1. tetragonal ordered Au₃In₀.₅Al₀.₅ in P4/mmm, lattice parameters set to Pt₆InAl values: PBEsol lowest Γ-point phonon frequency excluding acoustic modes (imaginary reported as negative) 66.70 1/cm
2. KRbCd2Co2Cl12 in C2: PET-OMat-S (machine-learned potential) lowest Γ-point phonon frequency excluding acoustic modes (imaginary reported as negative) 20.89 1/cm
3. CdCoSe2 in P-4m2: LDA (remark: not the ground state) lowest Γ-point phonon frequency excluding acoustic modes (imaginary reported as negative) 49.08 1/cm
4. tetragonal Ca₂ReO₄ in I4/mmm: MACE-MPA-0 (machine-learned potential) lowest Γ-point phonon frequency excluding acoustic modes (imaginary reported as negative) -65.02 1/cm